With PET-OMat-S+D3(BJ) (machine-learned potential), we obtain for Sr2ZnSbAs (Cmc21) a B0 of 37 GPa. Calculations on B4PAs2Sb (Pmm2) with GFN1-xTB (tight binding) yield a B0 of 149 GPa. With HISS, we obtain for the Hf-Rh-Pd-Sn compound HfRhPdSn (F-43m) a B0 of 187 GPa. With PBEsol, we obtain for the potassium hafnium niobium oxide K2HfNbO6 (Fm-3m) a B0 of 167 GPa.